- Hf$_5$Ir$_6$Mg in Immm, No. 71, (001) face, 6.5 Å thin film: DFT (r2SCAN) work function 4.48 eV
- CoRu in P3m1, No. 156: rev-vdW-DF2 density of states N(E) averaged over approximately E$_F$ ± 0.4 eV 1.151 states/eV per atom, spin polarization near E$_F$ -6.64 %, largest local magnetic moment (spin contribution) 1.354 μB
- Sc8CS4 in R-3m: HSE12s density of states N(E) averaged over approximately E$_F$ ± 0.4 eV 0.442 states/eV per atom, G$_{VRH}$ 55.13 GPa, polycrystalline Young's modulus (Hill) 137.5 GPa, elastic tensor component C$_{11}$ 159.5 GPa, elastic tensor component C$_{12}$ 58.23 GPa, elastic tensor component C$_{13}$ 51.10 GPa
- CFe$_2$Si$_2$Zr$_2$ in C2/m, No. 12: PET-OMat-S (machine-learned potential) G$_{VRH}$ 110.3 GPa, polycrystalline Young's modulus (Hill) 274.8 GPa, Poisson's ratio (Hill) 0.246, longitudinal wave speed c$_L$ in a polycrystal 7.213 km s⁻¹, shear sound speed (polycrystalline) 4.187 km s⁻¹, Debye temperature from elastic constants 578.6 K
- Ti2Pt3 in Cmcm, (010) surface, 7.1 Å film: DFT (r2SCAN) work function 4.51 eV
- HfPt$_9$Zn$_2$ in P4/mmm, No. 123: DFT (r2SCAN) lattice parameter along the a axis 3.943 Å, cell parameter along the c axis 11.73 Å
- magnesium cyanamide in I$\bar{4}$2d, No. 122, (110) face, 9.5 Å thin film: hybrid DFT (HSE06) (remark: doubtful: the cells may differ in a second way, such as a distortion that only some of them made, so their differences needn't come from the stated change) calculated lowest direct bandgap 5.217 eV
- La2Cu3Si in P63/mmc, (10-10) surface, 9.5 Å film: vdW-DF-cx density of states N(E) averaged over approximately E$_F$ ± 0.2 eV 0.627 states/eV per atom
- Al$_3$AsNP in P1, No. 1, Sb$_{\mathrm{P}}$ center (site 2 of 2), sublattice concentration 1/8: HISS (remark: doubtful: the cell isn't fully relaxed) calculated largest spacing between adjacent energy levels near the Fermi level 0.474 eV, calculated energy gap between occupied and unoccupied states 0.474 eV
- W2RuNi in I4/mmm, (100) surface, 5.7 Å film: hybrid DFT (HSE06) (remark: doubtful: it includes the strain energy of another functional's geometry) surface energy γ 3.53 J m⁻²
- AsTeU in P4/nmm, No. 129, (100) face, 8.1 Å thin film: PBEsol+SOC work function 4.27 eV
- Ga$_2$IrLa$_5$ in Pbam, No. 55, (100) face, 11.9 Å thin film: HSE12s work function 2.49 eV
- C$_7$Hf$_4$Zr$_3$ in Cm, No. 8, N$_{\mathrm{C}}$ center (site 4 of 7), sublattice concentration 1/21: hybrid DFT (HSE06) (remark: doubtful: it includes the strain energy of another functional's geometry) ΔE$_{sub}$ -2.29 eV
- Ba$_2$Hf$_2$O$_8$Zr in C2/m, No. 12: r²SCAN+rVV10 (remark: doubtful: it includes the strain energy of another functional's geometry) alloy formation enthalpy from the C2/m parent compounds Ba$_2$Hf$_3$O$_8$ and Ba$_2$Zr$_3$O$_8$ 4.709 meV/atom
- MoNTa in P4/nmm, No. 129, Sb$_{\mathrm{Ta}}$ center, sublattice concentration 1/8: PET-MAD-S 1.6 (machine-learned potential) ΔE$_{sub}$ 5.04 eV
- BeS$_4$Zn$_3$ in I$\bar{4}$2m, No. 121, Hg$_{\mathrm{Zn}}$ center (site 1 of 2), sublattice concentration 1/15: DFT (r2SCAN) lattice parameter along the a axis 5.295 Å, cell parameter along the c axis 10.50 Å, mean dopant–neighbour distance over the 4 closest atoms 2.528 Å, change in average atomic volume 1.354 %